First-principles data

Within hybrid DFT (HSE06), Nb substituting for Hf near the a-HfO2/a-SiO2 interface (0.2 Å deep in the a-HfO2 layer measured from interface 2, bonded to 7 O) (remark: one site in one model; this method missed its lab check) is found to have a trap energy ET − EV for the +1/0 transition, with respect to the a-HfO2 valence band of 3.12 eV, a CTL (+1/0) depth below the a-HfO2 CBM of 2.44 eV, a trap energy ET − EV for the +1/0 transition, with respect to the a-SiO2 valence band of 3.58 eV and a CTL (+1/0) depth below the a-SiO2 CBM of 3.89 eV.